Computed values

## RuV₅ [Cmmm]
r²SCAN results
E_f: -0.25 eV atom⁻¹

## antiperovskite ZnNi₃C
r²SCAN results
E_f: -0.05 eV atom⁻¹

## CaNbN2 [R-3m]
r²SCAN results
E_f: -1.38 eV atom⁻¹

## BiBa₂O₄ [C2]
r²SCAN results
E_f: -2.23 eV atom⁻¹

## K2CuFe(CN)6 [C2/m]
r²SCAN results
E_f: -0.05 eV atom⁻¹

## PtIr₅Ti₂ [Pbam]
r²SCAN results
E_f: -0.82 eV atom⁻¹

## Mg5Ru [C2/m]
r²SCAN results
E_f: 0.00 eV atom⁻¹

## YCoGe3 [Cmmm]
r²SCAN results
E_f: -0.50 eV atom⁻¹

## Na2MgRhF8 [Cmmm]
r²SCAN results
E_f: -2.67 eV atom⁻¹

## GaLaSe₂ [Cm]
r2SCAN+rVV10 results
E_f: -1.61 eV atom⁻¹

## Ir₄HfCa₂Ge₃ [P4̄m2]
r²SCAN results
E_f: -0.78 eV atom⁻¹

## Ca2AuP [R3m]
r2SCAN+rVV10 results
E_f: -0.97 eV atom⁻¹

## Mo6GaSi [Pm-3]
r²SCAN results
E_f: -0.26 eV atom⁻¹

## ReMgBa₂N₄ [P2₁/m]
r²SCAN results
E_f: -0.89 eV atom⁻¹

## WNi3Rh4 [Pmma]
r²SCAN results
E_f: -0.06 eV atom⁻¹

## Ba3Ge2Te6 [I4/mmm]
r2SCAN+rVV10 results
E_f: -1.10 eV atom⁻¹

## AlCu₂Cl₆ [Ibam]
r2SCAN+rVV10 results
E_f: -1.19 eV atom⁻¹

## Au₂Y₂La [P4/mbm]
r²SCAN results
E_f: -0.71 eV atom⁻¹

## LiK₂Te₂ [C2/m]
r2SCAN+rVV10 results
E_f: -1.10 eV atom⁻¹

## Ag₈Mg₂Sc [C2/m]
r²SCAN results
E_f: -0.15 eV atom⁻¹

## NpF₃ [P6₃/mmc]
r2SCAN+U results
E_f: -4.17 eV atom⁻¹

## Ga₃Cu₄MgSr₂ [P4̄m2]
r²SCAN results
E_f: -0.25 eV atom⁻¹

## Sn₃KAs₃ [Pnma]
r2SCAN+rVV10 results
E_f: -0.32 eV atom⁻¹

## Ga₃Rh₂Ca [Cmcm]
r²SCAN results
E_f: -0.73 eV atom⁻¹

## PaScCa₂N₄ [P2/m]
r²SCAN results
E_f: -1.75 eV atom⁻¹

## Rh₈Sr₃B₆ [Fmmm]
r²SCAN results
E_f: -0.63 eV atom⁻¹

## V₂LiK₃Cl₉ [C2/m]
r2SCAN+U results
E_f: -1.89 eV atom⁻¹

## BaCaAg17 [R3m]
r²SCAN results
E_f: -0.09 eV atom⁻¹

## AuRu₂Nb₃ [P4/mmm]
r²SCAN results
E_f: -0.20 eV atom⁻¹

## Au₂IrLa₄ [C2/m]
r²SCAN results
E_f: -0.75 eV atom⁻¹

## Pd₅Ba₂Ge₃ [Ibam]
r²SCAN results
E_f: -0.65 eV atom⁻¹

## FeBr2 [Ibam]
r2SCAN+U+rVV10 results
E_f: -0.74 eV atom⁻¹
experimental value: FeBr2 (P-3m1): formation enthalpy -249.8 kJ/mol (298 K)